{"formula": "C₂HfTa", "sg": "I4₁/amd, no. 141", "xc": "r²SCAN", "density ρ [g/cc]": 13.59, "E_hull (compound itself excluded from the hull) [meV/atom]": 15, "cohesive energy per atom [eV atom⁻¹]": 8.30, "total density of states (TDOS) at E_F [per eV per atom]": 0.26, "experiment": "Ta0.5Hf0.5C (alloy, rock salt, Fm-3m): density = 13.6 g/cm³ (X-ray diffraction)"}
{"formula": "Ir₂MgNb₂Zn₃", "sg": "I-42d, no. 122", "xc": "r²SCAN", "density ρ [g/cc]": 10.89, "E_hull (compound itself excluded from the hull) [meV/atom]": 60, "cohesive energy per atom [eV atom⁻¹]": 4.53}
{"formula": "Ca₂KO₁₀Ta₃", "sg": "P2₁, no. 4", "xc": "r²SCAN", "density ρ [g/cc]": 6.61, "E_hull (compound itself excluded from the hull) [meV/atom]": 20, "cohesive energy per atom [eV atom⁻¹]": 6.76}
{"formula": "CdF₃K", "sg": "Pnma, no. 62", "xc": "r2SCAN+rVV10", "density ρ [g/cc]": 4.66, "E_hull (compound itself excluded from the hull) [meV/atom]": 11, "cohesive energy per atom [eV atom⁻¹]": 3.70}
{"formula": "HgBeSe2", "sg": "I-42d", "xc": "r2SCAN+rVV10", "density ρ [g/cc]": 6.92, "E_hull (compound itself excluded from the hull) [meV/atom]": 31, "cohesive energy per atom [eV atom⁻¹]": 3.08}
{"formula": "Bi₃Ca₂Y₂", "sg": "R-3m, no. 166", "xc": "r2SCAN+rVV10", "density ρ [g/cc]": 5.88, "cohesive energy per atom [eV atom⁻¹]": 3.87}
{"formula": "Na₂O₁₀Sr₄", "sg": "P2₁/c, no. 14", "xc": "r²SCAN", "density ρ [g/cc]": 4.06, "E_hull (compound itself excluded from the hull) [meV/atom]": 13, "cohesive energy per atom [eV atom⁻¹]": 4.22}
{"formula": "CaN4", "sg": "Cmmm", "xc": "r²SCAN", "density ρ [g/cc]": 1.82, "E_hull (compound itself excluded from the hull) [meV/atom]": 62, "cohesive energy per atom [eV atom⁻¹]": 4.58, "total density of states (TDOS) at E_F [per eV per atom]": 0.41}
{"formula": "CdZn3In4Ge4N12", "sg": "P1", "xc": "r²SCAN", "density ρ [g/cc]": 6.53, "E_hull (compound itself excluded from the hull) [meV/atom]": 32, "cohesive energy per atom [eV atom⁻¹]": 3.86}
{"formula": "La3Ga5SiO14", "sg": "P3", "xc": "r²SCAN", "density ρ [g/cc]": 5.73, "E_hull (compound itself excluded from the hull) [meV/atom]": 1, "cohesive energy per atom [eV atom⁻¹]": 5.87, "experiment": "La3Ga5SiO14 (langasite, P321): density = 5.739 g/cm³ (single crystal)"}
{"formula": "1T-CrTe₂", "sg": "P-3m1, no. 164", "xc": "r2SCAN+rVV10", "density ρ [g/cc]": 6.54, "E_hull (compound itself excluded from the hull) [meV/atom]": 18, "cohesive energy per atom [eV atom⁻¹]": 3.28, "total density of states (TDOS) at E_F [per eV per atom]": 0.43}
{"formula": "Ca₂I₆NaRb", "sg": "P-31m, no. 162", "xc": "r2SCAN+rVV10", "density ρ [g/cc]": 3.53, "E_hull (compound itself excluded from the hull) [meV/atom]": 29, "cohesive energy per atom [eV atom⁻¹]": 3.24}
{"formula": "CuNi₉RbTe₂Zn₈", "sg": "I-4m2, no. 119", "xc": "r²SCAN", "density ρ [g/cc]": 7.79, "E_hull (compound itself excluded from the hull) [meV/atom]": 69, "cohesive energy per atom [eV atom⁻¹]": 3.26, "total density of states (TDOS) at E_F [per eV per atom]": 0.38}
{"formula": "Al₁₂Cd₄Mg₁₃", "sg": "I-43m, no. 217", "xc": "GGA-PBEsol", "density ρ [g/cc]": 3.15, "E_hull (compound itself excluded from the hull) [meV/atom]": 57, "total density of states (TDOS) at E_F [per eV per atom]": 0.31}
{"formula": "rock-salt SrO", "sg": "Fm-3m", "xc": "r²SCAN", "density ρ [g/cc]": 5.01, "E_hull (compound itself excluded from the hull) [meV/atom]": -345, "cohesive energy per atom [eV atom⁻¹]": 5.29, "experiment": "density = 5.04 g/cm³, cohesive energy = 1002 kJ/mol (atomization energy of the solid, per formula unit)"}
{"formula": "Al₂TaTi", "sg": "P4/mmm, no. 123", "xc": "r²SCAN", "density ρ [g/cc]": 7.25, "E_hull (compound itself excluded from the hull) [meV/atom]": 32, "cohesive energy per atom [eV atom⁻¹]": 5.32, "total density of states (TDOS) at E_F [per eV per atom]": 0.53}